{"formula": "Hg4SSe3", "sg": "C2/m", "xc": "PBEsol", "density of states within about 0.2 eV of the Fermi energy [states/eV per atom]": 0.466}
{"formula": "Pd4YCaSi2P2", "sg": "No. 99", "case": "uniaxial strain ε = +3% along [110]", "xc": "PBEsol", "density of states within about 0.2 eV of the Fermi energy [states/eV per atom]": 0.418, "strain energy per atom [meV per atom]": 4.134, "longitudinal stress in uniaxial tension (+) or compression (−) [GPa]": 2.618}
{"formula": "CuAuPtSc", "sg": "No. 47", "xc": "r2SCAN", "density of states within about 0.2 eV of the Fermi energy [states/eV per atom]": 0.656, "Fermi-surface average of v_F [10⁵ m/s]": 3.995}
{"formula": "Pd3Hf2Si4", "sg": "No. 164", "xc": "PBEsol", "density of states within about 0.2 eV of the Fermi energy [states/eV per atom]": 0.441}
{"formula": "PdIr3Ce2Si4", "sg": "No. 115", "xc": "HSE06", "density of states within about 0.2 eV of the Fermi energy [states/eV per atom]": 0.463, "near-E_F spin polarization [%]": 0.37, "maximum local spin moment [μB]": 0.955}
{"formula": "Mg2Ca3Ge4", "sg": "No. 12", "xc": "WC", "density of states within about 0.2 eV of the Fermi energy [states/eV per atom]": 0.277}
{"formula": "Hf3S4SeTe", "sg": "No. 156", "case": "(0001) biaxial strain, ε = -0.8%", "xc": "N12", "density of states within about 0.2 eV of the Fermi energy [states/eV per atom]": 0.224}
{"formula": "W", "sg": "Pm-3n", "case": "+2% uniaxial strain along [111]", "xc": "AM05", "remark": "doubtful: the average over energy may be far from the value at the Fermi level itself, and can even change the other way", "density of states within about 0.2 eV of the Fermi energy [states/eV per atom]": 0.364}
{"formula": "MoCr4Ta5", "sg": "No. 123", "xc": "PBEsol", "density of states within about 0.2 eV of the Fermi energy [states/eV per atom]": 0.905, "Voigt–Reuss–Hill shear modulus [GPa]": 70.07, "Young's modulus E in the Hill approximation [GPa]": 191.4, "single-crystal elastic constant C11 [GPa]": 383.1, "single-crystal elastic constant C12 [GPa]": 158.7, "single-crystal elastic constant C13 [GPa]": 166.2}
{"formula": "Ag3Mn", "sg": "No. 221", "case": "in the MnPt3 lattice", "xc": "revTPSS", "density of states within about 0.2 eV of the Fermi energy [states/eV per atom]": 0.602, "Fermi-surface average of v_F [10⁵ m/s]": 4.875, "near-E_F spin polarization [%]": -51.29, "maximum local spin moment [μB]": 3.939}
{"formula": "Pt3S3TeSe2", "sg": "No. 8", "case": "(001) biaxial strain, ε_∥ = +1.6%, ε_⊥ = 0", "xc": "r2SCAN", "density of states within about 0.2 eV of the Fermi energy [states/eV per atom]": 0.119}
{"formula": "Al4IrRh3", "sg": "No. 123", "case": "at 10 gigapascals", "xc": "HSE06", "density of states within about 0.2 eV of the Fermi energy [states/eV per atom]": 0.149}